- Sc$_2$Nb$_3$Ge$_4$ [P2$_1$/c, monoclinic]: r²SCAN theoretical VBM–CBM gap 0.0 eV
- ReOF2 [C2/m]: r2SCAN+rVV10 theoretical VBM–CBM gap 0.0 eV
- LaHf$_2$Rh$_2$ [I4/mmm, tetragonal]: r²SCAN theoretical VBM–CBM gap 0.0 eV
- TlCr$_3$Se$_5$ [C2/m, monoclinic]: HSE theoretical VBM–CBM gap 1.2 eV
- TlBaNpS$_4$ [I4mm, tetragonal]: HSE theoretical VBM–CBM gap 1.5 eV
- Ba$_6$Te$_5$S [C2/m, monoclinic]: HSE theoretical VBM–CBM gap 2.3 eV
- Li2Ta3N5 [C2/m]: r²SCAN theoretical VBM–CBM gap 0.0 eV
- SrRuTaO$_6$ [P312, trigonal]: r²SCAN theoretical VBM–CBM gap 1.6 eV
- FrK$_2$Ag$_3$Sb$_2$ [R$\bar{3}$m, rhombohedral]: r2SCAN+rVV10 theoretical VBM–CBM gap 1.3 eV
- Ac$_6$MgGe$_2$S$_{14}$ [P3, trigonal]: r2SCAN+rVV10 theoretical VBM–CBM gap 2.5 eV
- Rb$_2$LiPa$_2$Se$_6$ [C2/m, monoclinic]: r2SCAN+rVV10 theoretical VBM–CBM gap 0.4 eV
- La4Bi2Te [I-42d]: r2SCAN+rVV10 theoretical VBM–CBM gap 0.0 eV
- ZnBeTe$_2$ [Pmn2$_1$, orthorhombic]: HSE theoretical VBM–CBM gap 2.6 eV
- Li2AgAl2 [R-3m]: r²SCAN theoretical VBM–CBM gap 0.0 eV
- Bi$_4$MnFe$_3$O$_{12}$ [P1, triclinic]: r2SCAN+U theoretical VBM–CBM gap 1.4 eV
- CaRu2CP [Cmcm]: r²SCAN theoretical VBM–CBM gap 0.0 eV
- RaPu(PO4)2 [C2/c]: r2SCAN+U theoretical VBM–CBM gap 2.0 eV
- SrBi$_2$Cu$_2$O$_4$Se$_2$ [I4/mmm, tetragonal]: HSE theoretical VBM–CBM gap 0.0 eV
- Na$_3$ScU$_2$S$_6$ [C2/m, monoclinic]: HSE theoretical VBM–CBM gap 0.6 eV
- Cu$_3$NbTe$_3$S [R3m, rhombohedral]: HSE theoretical VBM–CBM gap 1.4 eV
- BaCu$_2$AlS$_4$ [I222, orthorhombic]: HSE theoretical VBM–CBM gap 0.8 eV
- BaLaON [Pca2$_1$, orthorhombic]: HSE theoretical VBM–CBM gap 2.1 eV
- K$_3$Tb$_2$ErS$_6$ [C2/m, monoclinic]: r2SCAN+rVV10 (remark: 4f levels left out) theoretical VBM–CBM gap 2.6 eV
- Ca$_3$CuNi$_2$(PO$_4$)$_4$ [C2/c, monoclinic]: HSE theoretical VBM–CBM gap 4.0 eV
- Tl$_3$MnNp$_2$Te$_6$ [C2/m, monoclinic]: HSE theoretical VBM–CBM gap 0.0 eV
- Cu11In9 [P2/m]: r²SCAN theoretical VBM–CBM gap 0.0 eV
- BaAu4SnSb2 [P4/mmm]: HSE theoretical VBM–CBM gap 0.0 eV
- Cu2TeSeS2 [Cmc21]: HSE theoretical VBM–CBM gap 0.9 eV
- SrGeVO$_5$ [C2/c, monoclinic]: HSE theoretical VBM–CBM gap 2.4 eV
- BaSr$_2$Re$_2$O$_9$ [R$\bar{3}$m, rhombohedral]: HSE theoretical VBM–CBM gap 0.2 eV
- HfCoAs [Pnma]: HSE theoretical VBM–CBM gap 0.0 eV
- NaAgPbBr4 [Imma]: HSE theoretical VBM–CBM gap 3.7 eV